First-principles data

Rh₂LaAsP (P4/nmm, no. 129); DFT-r2SCAN; magnetic moment 0.08 μB per atom
dehydroxylated pyrophyllite (Al₂Si₄O₁₁); r2SCAN+rVV10; electron effective mass 0.51 electron masses
MgNiCm₂O₆ (R3̄, no. 148); r2SCAN+U; nearest neighbours (Ni–O) 1.87 Å; nearest neighbours (Mg–O) 2.02 Å; nearest neighbours (Cm–O) 2.34 Å
Rh₄Ca₃P₄ (Immm, no. 71); DFT-r2SCAN; reflectance (450 nm) 44 %; reflectance (550 nm) 50 %; reflectance (633 nm) 53 %; reflectance (650 nm) 52 %
Ba3GaSb (C2/m); r2SCAN+rVV10; formation energy -0.79 eV per atom
MnSbF₂ (R3̄m, no. 166); r2SCAN+U+rVV10; permittivity at 633 nm (ε1) -0.57; permittivity at 633 nm (ε2) 2.3
VSnF₄ (C2/c, no. 15); r2SCAN+U; mean Bader basin volume (Sn) 20.8 Å³; mean Bader basin volume (V) 10.8 Å³; mean Bader basin volume (F) 14.0 Å³
V₂Sn₂TiS₆ (C2/m, no. 12); DFT-r2SCAN; field gradient Vzz (Ti) -1.76 ×10²¹ V/m²; field gradient's asymmetry (Ti) 0.38; quadrupole coupling size (Ti) 10.5 MHz; highest NQR line (Ti) 2.22 MHz; field gradient Vzz (Sn) -24.0 ×10²¹ V/m²; field gradient's asymmetry (Sn) 0.20
Zn₄ZrCa₃ (P4/mmm, no. 123); DFT-r2SCAN; nearest neighbours (Zr–Zn) 2.89 Å; nearest neighbours (Ca–Zn) 3.10 Å
SrCa2LaS4 (P2/m); DFT-r2SCAN; formation energy -2.40 eV per atom
SnInNi₂O₆ (R3, no. 146); r2SCAN+U; magnetisation 0.32 T; spin polarisation at Fermi level 100 %
GdTlSe₂ (R3̄m, no. 166); r2SCAN+rVV10 shifted to the HSE06 gap; calculated onset above band gap 0.91 eV; onset of direct absorption at 10 per μm 3.18 eV; direct absorption at 589 nm 0.029 per μm; efficiency of an ideal solar cell 0.5 μm thick by direct absorption 7.9 %
Hf2ZnGa (P4/mmm); DFT-r2SCAN; electrons per atom (filled shells, Hf 5d) 3.3; band centre from the Fermi level (filled shells, Hf 5d) -2.07 eV; electrons per atom (filled shells, Zn 3d) 9.9; band centre from the Fermi level (filled shells, Zn 3d) -7.46 eV; electrons per atom (filled shells, Ga 4s) 1.1; band centre from the Fermi level (filled shells, Ga 4s) -7.11 eV
SnIn₄Ag₃Ba₂ (P4̄m2, no. 115); DFT-r2SCAN; nearest neighbours (Ag–In) 2.79 Å; nearest neighbours (In–Sn) 2.93 Å; nearest neighbours (Ba–In) 3.65 Å
MgZr2Zn (P4mm); DFT-r2SCAN; permittivity at 633 nm (ε1) -1.8; permittivity at 633 nm (ε2) 23
CaSr₂Ba₉ (P4/mmm, no. 123); DFT-r2SCAN; plasma frequency 1.78 eV; rms Fermi velocity 3.03 ×10⁵ m/s; resistivity times mean free path 51.0 ×10⁻¹⁶ Ω m²; lowest plasma frequency 1.75 eV; highest plasma frequency 1.84 eV; resistivity times mean free path along best axis 47.7 ×10⁻¹⁶ Ω m²